HSE predicts that interstitial Tb in Tb2S3 (Pnma) (remark: further charges may be stable; 4f levels left out) has a transition level above valence band (+3/+2) of 1.14 eV, a transition level below conduction band (+3/+2) of 0.18 eV, a transition level above valence band (+2/+1) of 1.24 eV, a transition level below conduction band (+2/+1) of 0.08 eV, a transition level above valence band (+1/0) of 1.30 eV and a transition level below conduction band (+1/0) of 0.02 eV.